DFT results

Formula  Symmetry  Method  Result
tetragonal Ba2Zn  I4/mcm  HSE06  E_f -0.06 eV atom⁻¹
hexagonal Zr3PdCu2Al3  P-62m  PBEsol  intrinsic resistivity at 300 K 51.7 μΩ·cm